Simulation summary

When Zr2Nb3C2N3 in R3m (at 12 GPa) is calculated with r²SCAN+rVV10, the D(E) averaged from about 0.2 eV below to about 0.2 eV above EF is 0.314 states/eV per atom.
When CoNi₃Si₄ in No. 6 (ε_biax = +3% in the (010) plane) is calculated with PBE, the D(E) averaged from about 0.2 eV below to about 0.2 eV above EF is 0.333 states/eV per atom, the strain energy per atom is 7.096 meV atom⁻¹ and the average in-plane stress (σxx + σyy)/2 (tensile > 0) is 3.697 GPa.
We ran LAK on TaRu₃ in No. 221 (uniaxial strain ∥ [110]: +0.5%) and found that its D(E) averaged from about 0.2 eV below to about 0.2 eV above EF is 1.104 states/eV per atom and its mean Fermi speed is 4.824 10⁵ m/s.
We ran PBE on ZrN2 in Fm-3m (at 6 GPa) and found that its D(E) averaged from about 0.2 eV below to about 0.2 eV above EF is 0.936 states/eV per atom and its mean Fermi speed is 4.538 10⁵ m/s.
When Nb₃Al in No. 223 (same cell size and shape as Nb₃Pb) is calculated with revPBE (remark: doubtful: the average over energy may be far from the value at the Fermi level itself, and can even change the other way), the D(E) averaged from about 0.2 eV below to about 0.2 eV above EF is 1.782 states/eV per atom.
When Ir₃PtNiSi₅ in No. 99 is calculated with PBE, the D(E) averaged from about 0.2 eV below to about 0.2 eV above EF is 0.523 states/eV per atom.
We ran r2SCAN on CoH in No. 225 and found that its D(E) averaged from about 0.2 eV below to about 0.2 eV above EF is 0.434 states/eV per atom, its mean Fermi speed is 4.079 10⁵ m/s, its spin polarization around the Fermi energy is -58.41 %, its Voigt–Reuss–Hill shear modulus is 122.2 GPa, its modulus of elasticity (Hill average) is 308.3 GPa and its elastic modulus C11 is 367.2 GPa.
When WPb2 in P6222 (+1% biaxial strain in the (0001) plane) is calculated with PBE, the D(E) averaged from about 0.2 eV below to about 0.2 eV above EF is 0.596 states/eV per atom.
We ran revPBE on WMoGeSi₃ in No. 8 (ε_biax = +2% in the (001) plane) and found that its D(E) averaged from about 0.2 eV below to about 0.2 eV above EF is 0.134 states/eV per atom.
We ran optB88-vdW on NbMoN₂ in No. 25 ((001)-plane biaxial strain: -3.6%, cell clamped out of plane) and found that its D(E) averaged from about 0.2 eV below to about 0.2 eV above EF is 0.376 states/eV per atom, its strain energy per atom is 80.69 meV atom⁻¹ and its average in-plane stress (σxx + σyy)/2 (tensile > 0) is -36.30 GPa.
When CuAl in No. 123 is calculated with PBEsol, the D(E) averaged from about 0.2 eV below to about 0.2 eV above EF is 0.317 states/eV per atom.
When Ga₃AlN₂As₂ in No. 35 (ε_biax = +2% in the (001) plane) is calculated with PBEsol+SOC (remark: doubtful), the D(E) averaged from about 0.2 eV below to about 0.2 eV above EF is 0.095 states/eV per atom.